Calculated properties

| compound | symmetry | method | remark | ΔH_f [eV atom⁻¹] |
|---|---|---|---|---|
| Sn3Ag2GeAs6 | #1 | MACE-MPA-0 (machine-learned potential) | - | 0.0 |
| Ag3TeSe3Br | #160 | DFT (r2SCAN) | - | -0.2 |
| V2MoBaO8 | #164 | BLYP | doubtful: it includes the strain energy of another functional's geometry | -2.6 |
| Zr3HfCN2 | #44 | PET-OMAD-S (machine-learned potential) | - | -1.5 |
| GaPb2NaO4 | #121 | hybrid DFT (HSE06) | - | -1.3 |
| Hf3Nb3GeSi2 | #189 | DFT (PBEsol) | - | -0.5 |
| Zn3Hg3Se5Te | #156 | DFT (r2SCAN) | - | -0.5 |
| ScZrB4 | #191 | PET-OMAD-S (machine-learned potential) | - | -1.0 |